First-principles data

When ScPt2In [Fm-3m, #225] is calculated with WC+SOC, the calculated VBM–CBM gap is 0.00 eV. When KRbSiF2Cl4 [Cm] is calculated with GGA-PBEsol, the V/N is 23.7 Å3/atom. Experimentally, In0.5Ga0.5Sb (alloy, F-43m) has a band gap of 0.43 eV. When ordered In0.5Ga0.5Sb [P3m1, #156] is calculated with HSE, the calculated VBM–CBM gap is 0.15 eV. We ran optB88-vdW on NbMoSe3Te [P3m1, #156] and found that its electronic DOS in a window of about ±0.2 eV centered on the Fermi energy is 0.529 states/eV per atom. When Rb2CdF6 [Fm-3m, #225] is calculated with vdW-DF-cx, the lowest Γ-point phonon frequency excluding acoustic modes (imaginary reported as negative) is 20.14 cm-1. We ran TASK on CsScC2S6 [R-3, #148] (using the CsAlC2S6 cell parameters) and found that its calculated minimum direct band gap is 1.756 eV. When FrInO2 [I-42d, #122] is calculated with r2SCAN+D3(BJ)-ATM (remark: doubtful: it includes the strain energy of another functional's geometry), the formation enthalpy is -1.66 eV atom⁻¹. We ran MACE-MPA-0 (machine-learned potential) on Ba3Ta2O8 [R-3m] and found that its lowest Γ-point phonon frequency excluding acoustic modes (imaginary reported as negative) is -82.72 cm-1. We ran r²SCAN on Li2TiSe3 [Imm2] (remark: doubtful) and found that its electron effective mass m* is 1.71 m_0. When Cs2InGaSe4 [C2, #5] is calculated with PET-OMat-S+D3(BJ) (machine-learned potential), the formation enthalpy is -0.94 eV atom⁻¹. We ran GGA-PBEsol on Ta2Ru [I4/mmm] and found that its basal-plane ρλ is 7.021 10⁻¹⁶ Ω m² and its ρλ along the c-axis is 10.91 10⁻¹⁶ Ω m². We ran WC on MgMoCu2 [P4/mmm, #123] and found that its electronic DOS in a window of about ±0.2 eV centered on the Fermi energy is 0.466 states/eV per atom and its avg. Fermi velocity vF is 5.434 10⁵ m/s. We ran GGA-PBEsol on HfTiSi4C6 [Cm, #8] and found that its lowest Γ-point phonon frequency excluding acoustic modes (imaginary reported as negative) is 133.5 cm-1. When Au2N2C2SO [Pm, #6] ((001) biaxial strain, ε = +1%) is calculated with r2SCAN+D3(BJ) (remark: without LO-TO splitting), the maximum zone-center phonon frequency (no LO-TO splitting) is 2264 cm-1. We ran r2SCAN+SOC on LaTaGe [P4/nmm, #129] (using the LaZrGe cell parameters) and found that its electronic DOS in a window of about ±0.2 eV centered on the Fermi energy is 0.834 states/eV per atom. We ran GW (G0W0@r2SCAN) on Ca2AuAs [R3m] and found that its calculated minimum direct band gap is 1.063 eV.